| compound | case | method | remark | sum of the two in-plane components of the infrared intensity per cell [km/mol] |
|---|---|---|---|---|
| α-cristobalite SiO2(101) with 4.9 single silanols per nm² | band of the bend of OH bonded to Si (mixed with the Si-O stretch of OH bonded to Si; motion of the slab's own bonds; the highest in wavenumber of 3 such; one mode per cell) at the reacting site after the step Ta-O-H* + HfCl4 → Ta-O-HfCl3* + HCl (earlier: TaCl5 binds at O-H and loses Cl as HCl, then H2O replaces the grafted group's Cl with OH, releasing HCl (four times)), 1.6 nm² cell | DFT-PBEsol | not checked against measurements; the product may have lower forms; rough, from few k-points | 190 |